Hf3Ni3Sb4 (I-43d); r²SCAN; ε_∞ (r2SCAN) 28.10
Fe2TiSi (Fm-3m); r²SCAN; ε_∞ (r2SCAN) 25.41